Calculated properties

| Compound | Symmetry | Case | Functional | Result |
|---|---|---|---|---|
| Fe single atom on freestanding graphene with a V6 hole (one C6 ring removed) edged by 6 substitutional O atoms | - | where it lands | r2SCAN+rVV10 | Bader charge of Fe 1.17 e; m_Hirshfeld(Fe) 3.51 μB; M_tot 4 μB; minimum Fe–O distance 1.83 angstrom; minimum Fe–C distance 1.98 angstrom |
| TiN | Fm-3m | vacancy-mediated Fe diffusion, on N's site, paired with a vacancy of N | DFT-r2SCAN | Bader charge of Fe in the lowest-energy configuration -1.46 e; local magnetic moment on Fe in the most stable configuration 0.0 μB; defect-induced volume change upon relaxation, lowest-energy state 8.4 Å^3; minimum Fe-Ti distance in the ground state 2.17 angstrom |